Simulation summary

Within DFT-r2SCAN, CsRb<sub>2</sub>Ir<sub>3</sub>O<sub>6</sub> (space group Cm) is found to have a lowest optical phonon at the zone centre (negative if imaginary) of 74.94 cm⁻¹.

Cd3Hg2Se5 (space group R3m) (-0.5% biaxial strain in the (10-10) plane) was studied in Stillinger-Weber (force field) (remark: without LO-TO splitting), where its top optical phonon equals 256 cm-1.

AgBi<sub>3</sub>O<sub>6</sub> (space group P2/m) was studied in DFT-r2SCAN, where its volume equals 15.3 Å³/atom.

HfTiNb6 (space group Cmmm) was studied in MACE-MPA-0 (machine-learned potential), where its volume equals 18.6 Å³/atom.

Within DFT-PBEsol, YNbS4 (space group I41/a) (remark: without LO-TO splitting) is found to have a top optical phonon of 412 cm-1.

Within DFT-PBEsol, magnesium hexafluorosilicate (space group Fm-3m) is found to have a mean electron mass of 0.57 m_e.

Within PET-OMAD-S (machine-learned potential), ReIr<sub>5</sub> (space group Cmmm) (ε<sub>biax</sub> = +1.5% in the (001) plane) is found to have a lowest optical phonon at the zone centre (negative if imaginary) of 80.90 cm⁻¹.

Within DFT-r2SCAN, PtTeSe (space group Pmn21) is found to have a density of states within about 0.2 eV of the Fermi level of 0.563 states/eV per atom, a Drude plasma energy (mean over directions) of 2.976 eV and a resistivity times mean free path, ρλ (mean over directions) of 21.05 10⁻¹⁶ Ω m².

Within DFT (LDA), Mg2SiO4 (space group Fd-3m) is found to have a calculated band gap of 5.31 eV. In experiments on Mg2SiO4 (forsterite, Pnma), the band gap is 8.7 eV (300 K, normal-incidence specular reflectance).

Within PBEsol+D3, SnZn<sub>3</sub>Se<sub>2</sub>STe (space group Cm) is found to have a mean electron mass of 0.26 m_e.

Within DFT-PBEsol, ordered K<sub>0.25</sub>Na<sub>0.25</sub>Li<sub>0.5</sub>BeSb<sub>0.5</sub>P<sub>0.5</sub> (space group Cm) is found to have a volume of 18.2 Å³/atom.

K<sub>2</sub>NbSbO<sub>6</sub> (space group Fm-3m) was studied in QSGW, where its calculated smallest direct gap equals 5.356 eV.

BaRhIrGa<sub>2</sub> (space group I-4m2) was studied in SG4, where its lowest optical phonon at the zone centre (negative if imaginary) equals 93.32 cm⁻¹.

Within DD-RSH-CAM, Cs2MgH4 (space group I4/mmm) (+0.8% uniaxial strain along [100]) is found to have a calculated smallest direct gap of 5.428 eV.

Within AM05, Sc<sub>2</sub>ZnGeN<sub>4</sub> (space group I-4) is found to have a volume of 12.9 Å³/atom.

Within DFT-HSE06, Li<sub>2</sub>CdGeSe<sub>2</sub>Te<sub>2</sub> (space group Fmm2) is found to have a calculated smallest direct gap of 1.427 eV.